Calculated properties

When Zr$_4$HfC$_5$ (space group I4/mmm) is calculated with r²SCAN, the color coordinate L* is 72, the CIELAB red-green coordinate a* is 1, the color parameter b* is 5 and the C* (CIELAB color) is 5.